Simulation summary

compound  system  method  remark  result
HfI4 on clean Ge(100)-p(2×2) with buckled dimers  coverage 0.78 per nm², intact  RPBE-D3//r2SCAN+rVV10  the same calculation in r2SCAN+rVV10 missed its lab check  Ead (negative values indicate attraction to the surface) -1.56 eV
TiCl3 adsorbed on the Si-terminated TiSi(210) surface (b < c < a)  -  rev-vdW-DF2  this method missed its lab check  adsorption energy, with more negative values meaning stronger binding -3.21 eV; E_f [reference phases: Ti(s), HCl(g), H2(g)] -5.89 eV
AlMe3 adsorbed on amorphous HfO2 with 6.7 OH per nm²  coverage 0.84 per nm², intact  HSE06-D3//r2SCAN+rVV10  not checked against measurements; one small patch, and a learned potential made the glass; counts from the monomer, though the vapour can be largely dimers; a bond of the surface opens  Ead (negative values indicate attraction to the surface) -1.69 eV
H2O2 on a Si(100)-(2×1) slab whose dimer atoms each carry one H  coverage 0.85 per nm², intact  r2SCAN+rVV10  not checked against measurements; at best metastable, as a reacted form is lower in r2SCAN+rVV10  Ead (negative values indicate attraction to the surface) -0.31 eV
Ta(NMe2)5 adsorbed on bare MgO(100)  coverage 0.71 per nm², intact  r2SCAN+rVV10  not checked against measurements  Ead (negative values indicate attraction to the surface) -0.94 eV
AlEt3 adsorbed on α-cristobalite SiO2(101) with 4.9 Si-CH3 per nm²  coverage 0.61 per nm², intact  HSE06-D3//r2SCAN+rVV10  not checked against measurements; counts from the monomer, though the vapour can be largely dimers  Ead (negative values indicate attraction to the surface) -0.68 eV
C2H6 on Al-terminated θ-CuAl2(001)  -  r2SCAN+rVV10//rev-vdW-DF2  the same calculation in rev-vdW-DF2 missed its lab check  adsorption energy, with more negative values meaning stronger binding -0.20 eV; ΔEf [CH4(g)/H2(g) reference] 0.60 eV
adsorbed CH3CH(CH3)OH on a molybdenum (110) surface already covered with 1.7 ethylbenzene molecules per square nanometer  1.75 nm² cell, PhEt: ethylbenzene  rev-vdW-DF2  this method missed its lab check on clean surfaces; the search may have missed a lower arrangement of the layer  adsorption energy, with more negative values meaning stronger binding -0.83 eV
SiH2(NHtBu)2 adsorbed on amorphous Al2O3 with 7.2 OH per nm²  coverage 0.45 per nm², intact  HSE06-D3//r2SCAN+rVV10  not checked against measurements; one small patch, and a learned potential made the glass; the surface is metastable, as it has a lower form  Ead (negative values indicate attraction to the surface) -1.32 eV
benzene adsorbed on bare Ru(0001)  coverage 0.99 per nm², intact  rev-vdW-DF2  the same calculation in r2SCAN+rVV10 missed its lab check  Ead (negative values indicate attraction to the surface) -2.45 eV
AlMe2Cl adsorbed on fluorinated bixbyite In2O3(111), with 3.4 bridging F per nm²  coverage 0.56 per nm², intact  rev-vdW-DF2//r2SCAN+rVV10  not checked against measurements; counts from the monomer, though the vapour can be largely dimers; at best metastable, as a reacted form is lower in r2SCAN+rVV10  Ead (negative values indicate attraction to the surface) -2.03 eV
chd adsorbed on Rh(111) precovered with 1.9 acac per nm²  1.57 nm² cell, acac: acetylacetonate, chd: 1,3-cyclohexadiene  r2SCAN+rVV10//rev-vdW-DF2  the same calculation in rev-vdW-DF2 missed its lab check on clean surfaces; the slab's lower magnetic state isn't used  adsorption energy, with more negative values meaning stronger binding -2.41 eV